Simulation summary

HISS predicts that the H interstitial near the amorphous HfO2/monolayer WS2 interface (0.4 Å deep on the ML WS2 side of interface 2, +1 charge state bonded to 1 O, -1 charge state bonded to 1 Hf) (remark: one site in one model; a metastable level in HSE06; the same calculation in HSE06 missed its lab check) has a Fermi level at the 0/-1 charge-state crossover, relative to the monolayer WS2 VBM of 1.38 eV.